Q: What does PBEsol+D3(BJ)+SOC give for BeTe (F-43m) (-2.25% uniaxial strain along [110])?
A: The volume is 21.0 Å³ per atom.